crystal; system; method; remark; molecular adsorption energy (negative if bound) [eV]
amorphous Si3N4 with 4.3 NH2 and 4.3 NH per nm²; (ethylcyclopentadienyl)(pyrrolyl)ruthenium adsorbed, 1.16 nm² cell; optB88-vdW//r²SCAN+rVV10; "not checked against measurements; one patch of a glass that a learned potential made; the slab has a lower form"; -1.13
a-SiO2 slab with 4.1 surface OH per nm²; "(cyclopentadienyl)trimethoxohafnium adsorbed on a full inhibitor layer of bis(dimethylamino)dimethylsilane (bound by SiMe2(NMe2)2 + H* → SiC4H12N* + C2H7N; 2.1 per nm²), less one molecule per cell,, 1.45 nm² cell"; HSE06-D3(BJ)//r²SCAN+rVV10; "not checked against measurements; one patch of a glass that a learned potential made; the reference layer relaxed to a lower form; the slab has a lower form"; -0.95
bare Mo(110); imidazole adsorbed, 1.12 nm² cell; r²SCAN+rVV10; -; -2.56
amorphous HfO2 with 6.7 OH per nm²; "bis(ethylcyclopentadienyl)ruthenium adsorbed on a full inhibitor layer of (dimethylamino)trimethylsilane (bound by SiMe3(NMe2) + H* → SiC3H9* + C2H7N; 2.5 per nm²), less one molecule per cell,, 1.19 nm² cell"; optB88-vdW//r²SCAN+rVV10; "not checked against measurements; one patch of a glass that a learned potential made"; -1.31